{"compound": "amorphous SiO2 film surface with an areal OH density of 4.1/nm²", "system": "reaction O-H* + CoCp2 → O-Co(C5H5)* + CpH (CoCp2 = bis(cyclopentadienyl)cobalt) at a full inhibitor layer of (dimethylamino)trimethylsilane (bound by SiMe3(NMe2) + H* → SiC3H9* + C2H7N; 2.8 per nm²), less one molecule per cell,, 1.45 nm² slab cell, gas phase at 10 Pa", "method": "transition-state theory on r2SCAN+rVV10", "remark": "not checked against measurements; one patch of a glass that a learned potential made; the slab has a lower form; with estimated vibrations", "log10 k_des (k_des in s⁻¹) for the gaseous product at 250 °C": 9.9, "log10 of the reaction probability at 250 °C": -13.2}
{"compound": "β-Si3N4(0001) with 6.0 OH and 6.0 NH per nm², carrying the product of O-H* + MoOF4 → O-MoOF3* + HF", "system": "reaction MoOF3* + H2 → MoHOF2* + HF, 1.50 nm² slab cell, gas phase at 10 Pa", "method": "transition-state theory on r2SCAN+rVV10", "remark": "not checked against measurements; the precursor's own reaction is doubtful; the slab has a lower form", "log10 k_des (k_des in s⁻¹) for the gaseous product at 250 °C": 9.6, "log10 of the reaction probability at 250 °C": -18.1}